Computed values

transition-state theory on optB88-vdW//r²SCAN+rVV10 run on Ru(0001), with a quarter layer of O in hcp hollows (2×2), methoxo(methyl)bis(methylcyclopentadienyl)hafnium adsorbed, 1.01 nm² cell (remark: not checked against measurements; crowded by its periodic images) finished: Arrhenius activation energy of molecular desorption at 250 °C = 1.49 eV, log10(k_des/s⁻¹) for molecular desorption at 150 °C = 3.9, log10(k_des/s⁻¹) for molecular desorption at 250 °C = 7.3, log10(k_des/s⁻¹) for molecular desorption at 350 °C = 9.6, log10(k_des/s⁻¹) for molecular desorption at 450 °C = 11.2
transition-state theory on HSE06-D3(BJ)//r²SCAN+rVV10 run on a-HfO₂ (6.7 OH/nm²), Hf(NO3)4 adsorbed on a full inhibitor layer of acetic acid (bound by AcOH + OH* → C2H3O2* + H2O; 6.7 per nm²), 1.19 nm² supercell (remark: not checked against measurements; one patch of a glass that a learned potential made; with estimated vibrations) finished: Arrhenius activation energy of molecular desorption at 250 °C = 1.53 eV, log10(k_des/s⁻¹) for molecular desorption at 150 °C = 1.6, log10(k_des/s⁻¹) for molecular desorption at 250 °C = 5.1, log10(k_des/s⁻¹) for molecular desorption at 350 °C = 7.4
transition-state theory on r²SCAN+rVV10 run on clean (110) facet of W, MoO2Br2 adsorbed, 1.13 nm² supercell (remark: a lower, reacted state exists) finished: Arrhenius activation energy of molecular desorption at 250 °C = 5.53 eV, log10(A_des / s⁻¹) for molecular desorption at 250 °C = 18.4, log10(k_des/s⁻¹) for molecular desorption at 150 °C = -47.6, log10(k_des/s⁻¹) for molecular desorption at 250 °C = -34.9, log10(k_des/s⁻¹) for molecular desorption at 350 °C = -26.4, log10(k_des/s⁻¹) for molecular desorption at 450 °C = -20.2
transition-state theory on ωB97M-V//r²SCAN+rVV10 run on a-SiO₂ (4.1 OH/nm²), bis(ethylcyclopentadienyl)ruthenium adsorbed on a full inhibitor layer of (dimethylamino)dimethyl(octyl)silane (bound by SiMe2(nOct)(NMe2) + H* → SiC10H23* + C2H7N; 2.8 per nm²), 1.45 nm² supercell (remark: not checked against measurements; one patch of a glass that a learned potential made; the slab has a lower form; with estimated vibrations) finished: Arrhenius activation energy of molecular desorption at 250 °C = 1.15 eV, log10(k_des/s⁻¹) for molecular desorption at 150 °C = 4.5, log10(k_des/s⁻¹) for molecular desorption at 250 °C = 7.2, log10(k_des/s⁻¹) for molecular desorption at 350 °C = 8.9
transition-state theory on r²SCAN+rVV10 run on 2×1 reconstruction of Si(100) with one OH and one H coadsorbed on each dimer and OH at the same end of every dimer in a row, tricarbonyl(trimethylenemethane)ruthenium adsorbed, 1.18 nm² supercell (remark: not checked against measurements) finished: Arrhenius activation energy of molecular desorption at 250 °C = 0.45 eV, log10(A_des / s⁻¹) for molecular desorption at 250 °C = 17.3, log10(k_des/s⁻¹) for molecular desorption at 150 °C = 12.0, log10(k_des/s⁻¹) for molecular desorption at 250 °C = 13.0
transition-state theory on optB88-vdW//r²SCAN+rVV10 run on clean (100) surface of TiN, tricarbonyl(cycloheptatriene)molybdenum adsorbed on a full inhibitor layer of ethanol (bound by EtOH → C2H5O* + ½ H2; 6.7 per nm²), less one molecule per cell,, 1.78 nm² supercell (remark: not checked against measurements; with estimated vibrations) finished: Arrhenius activation energy of molecular desorption at 250 °C = 0.71 eV, log10(k_des/s⁻¹) for molecular desorption at 150 °C = 9.4, log10(k_des/s⁻¹) for molecular desorption at 250 °C = 11.1, log10(k_des/s⁻¹) for molecular desorption at 350 °C = 12.2
transition-state theory on optB88-vdW//r²SCAN+rVV10 run on clean (111) facet of Pt, (2,4-dimethylpentadienyl)(ethylcyclopentadienyl)ruthenium adsorbed, 1.07 nm² supercell (remark: not checked against measurements; its electronic state is in doubt; the adsorbed molecule has a nearly broken bond) finished: Arrhenius activation energy of molecular desorption at 250 °C = 2.59 eV, log10(k_des/s⁻¹) for molecular desorption at 150 °C = -10.7, log10(k_des/s⁻¹) for molecular desorption at 250 °C = -4.7, log10(k_des/s⁻¹) for molecular desorption at 350 °C = -0.7, log10(k_des/s⁻¹) for molecular desorption at 450 °C = 2.1
transition-state theory on r²SCAN+rVV10 run on clean (0001) facet of Co, MoCl5 adsorbed on a full inhibitor layer of ethanol (bound by EtOH → C2H5O* + ½ H2; 5.4 per nm²), less one molecule per cell,, 1.47 nm² supercell (remark: not checked against measurements; the reference layer relaxed to a lower form; with estimated vibrations) finished: Arrhenius activation energy of molecular desorption at 400 °C = 3.71 eV, log10(A_des / s⁻¹) for molecular desorption at 400 °C = 17.9, log10(k_des/s⁻¹) for molecular desorption at 250 °C = -17.9, log10(k_des/s⁻¹) for molecular desorption at 400 °C = -9.9, log10(k_des/s⁻¹) for molecular desorption at 550 °C = -4.8